Simulation summary

1. LuSSeTl (P-6m2): DFT-r2SCAN (remark: without LO-TO splitting) ω_max(Γ) 275 1/cm
2. AlB2GaP4 (Amm2): DFT-r2SCAN (remark: without LO-TO splitting) ω_max(Γ) 677 1/cm
3. TaGaSeCl4 (C2): rVV10 (remark: without LO-TO splitting) ω_max(Γ) 346 1/cm
4. TaNb2Te6H3 (Cm): rVV10 (remark: without LO-TO splitting) ω_max(Γ) 926 1/cm
5. MgIn2SiN4 (I-42m): DFT-r2SCAN (remark: without LO-TO splitting) ω_max(Γ) 776 1/cm
6. cesium copper selenide CsCuSe (Cmcm), uniaxial strain ∥ [100]: +1.2%: optPBE-vdW (remark: without LO-TO splitting) ω_max(Γ) 311 1/cm
7. Hg2Mg2SSe3 (P3m1), -1% isotropic strain within the (10-10) plane: DFT-HSE06 (remark: without LO-TO splitting) ω_max(Γ) 351 1/cm
8. Y2PdGe (Amm2): PET-OMat-S (machine-learned potential) (remark: without LO-TO splitting) ω_max(Γ) 187 1/cm
9. Heusler MnRh2Ge (Fm-3m): DFT-HSE06 (remark: without LO-TO splitting) ω_max(Γ) 255 1/cm
10. MgVCl6 (R-3), on the lattice of MgCrCl6: DFT-PBEsol (remark: without LO-TO splitting) ω_max(Γ) 339 1/cm
11. TlSe-type InGaTe2 (I4/mcm), -1% biaxial strain in the (110) plane: DFT-PBEsol (remark: without LO-TO splitting) ω_max(Γ) 220 1/cm
12. Al3As3InP (P3m1): DFT-PBEsol (remark: without LO-TO splitting) ω_max(Γ) 419 1/cm
13. intermetallic Ta4Pd (I4/mmm): DFT-PBEsol (remark: without LO-TO splitting) ω_max(Γ) 183 1/cm
14. magnesium mercury oxide MgHg3O4 (P-4m2): PET-OMAD-S (machine-learned potential) (remark: without LO-TO splitting) ω_max(Γ) 529 1/cm
15. intermetallic MgIr2Ga (P4/mmm), under biaxial strain of +1.5% in the (100) plane, other dimensions fixed: DFT-r2SCAN (remark: without LO-TO splitting) ω_max(Γ) 345 1/cm
16. barium gold phosphide BaAu2P4 (Fddd): DFT-r2SCAN (remark: without LO-TO splitting) ω_max(Γ) 455 1/cm
17. strontium calcium fluoride SrCa2F6 (P-31m): PET-MAD-S 1.6+D3(BJ) (machine-learned potential) (remark: without LO-TO splitting) ω_max(Γ) 404 1/cm
18. zirconium lead platinum sulfide ZrPbPtS6 (P3m1): r2SCAN+rVV10 (remark: without LO-TO splitting) ω_max(Γ) 344 1/cm
19. 2H-CuO2Sc (P6_3/mmc), under 5 GPa: DFT-r2SCAN (remark: without LO-TO splitting) ω_max(Γ) 778 1/cm
20. Al2As4BGa (P3m1): GFN1-xTB (tight binding) (remark: without LO-TO splitting) ω_max(Γ) 574 1/cm
21. Pt3Au2 (R-3m): DFT-PBEsol (remark: without LO-TO splitting) ω_max(Γ) 175 1/cm
22. AgAuNi2Si4Sr2 (C222): SevenNet-l3i5 (machine-learned potential) (remark: without LO-TO splitting) ω_max(Γ) 324 1/cm
23. intermetallic TaNbCuAl3 (R3m), +2% strain along [1-100], no Poisson relaxation: PET-MAD-S 1.6 (machine-learned potential) (remark: without LO-TO splitting) ω_max(Γ) 522 1/cm
24. ClF4NO (I4cm): HSE06+D3 (remark: without LO-TO splitting) ω_max(Γ) 2437 1/cm